Computed values

Within LAK on r²SCAN geometries, an O atom (bonded to 2 In and 1 Zn at 1.93 to 2.12 Å) in amorphous oxide with a metal composition of In:Ga:Zn = 5:1:6 (defect-free, quenched sample 4) (remark: such values missed their lab check; a learned potential made the glass) is found to have a NQCC C_Q for ¹⁷O of 4.56 MHz. In on Co's site next to a vacancy of Co in fluorite-type CoSi2 (Fm-3m) (in the lowest form on its migration path) was studied in DFT (PBEsol) (remark: not checked against measurements), where its minimum principal component of the elastic dipole tensor (positive = expansive) equals 11.7 eV, its P2, elastic dipole tensor eigenvalue with P1 ≤ P2 ≤ P3 (positive for expansion) equals 15.7 eV and its largest principal value of the elastic dipole tensor (positive for lattice expansion) equals 15.7 eV.